r2SCAN + Landauer transport gives C at the Σ = 9 (221)[1-10] symmetric tilt grain boundary in fcc Rh (interstitial, 2.31 solute atoms/nm²) (remark: this method missed its lab check on pure metals' clean boundaries; may not be converged) a specific resistance added to the clean boundary's of 0.061 fΩ m², a specific resistance of 0.465 fΩ m², a mean electron reflection probability of 51.2 % and a Landauer conductance per area of 1.101 ×10¹⁵ S/m².